Computed values

Calculations on a Sb(Te) center (site 2 of 3) in HfZrSeTe3 in Cm (site fraction 1/18) with r2SCAN+D3(BJ) yield an electronic DOS in a window of about ±0.4 eV centered on the Fermi energy of 0.190 states/eV per atom. Calculations on a Hf(Ca) center in BaCaPt2Ga2 in P-3m1 (site fraction 1/4) with r2SCAN+rVV10 (remark: doubtful: it includes the strain energy of another functional's geometry) yield a substitution energy of -0.17 eV. Calculations on the Ca4AuSnN2(010) surface in Amm2 (film thickness 8.7 Å) with BEEF-vdW yield a work function of 3.26 eV. With r2SCAN+D4, we obtain for a neutral Sb vacancy (site 3 of 3) in Al4PSb3 in R3m (32-atom cell, from the pure elements) (remark: doubtful: it includes the strain energy of another functional's geometry) a defect formation energy of 3.96 eV. Calculations on Ni3GeS4 in I-42m with r2SCAN yield an electronic DOS in a window of about ±0.4 eV centered on the Fermi energy of 0.732 states/eV per atom. With HSE06, we obtain for MgZn3Ga2P2N8 in P1 a mass density of 5.172 g/cc, a mean NN distance of 1.776 Å, a cell length a of 5.093 Å, a unit cell dimension b of 5.530 Å, a cell parameter along the c axis of 6.086 Å and a mean Mg–neighbor distance (4 nearest neighbors) of 2.048 Å. Calculations on the ZnO(100) surface in Pnma (film thickness 14.2 Å) with r2SCAN-L yield an ionisation energy of 5.71 eV. Experimentally, ZnO (P63mc) has an ionisation energy of 7.82 eV (photoemission threshold). Calculations on a V(Rh)^{×} center in CdRhF6 in R-3 (32-atom supercell, elemental reference states) with r2SCAN+rVV10 yield a defect formation energy of 11.48 eV.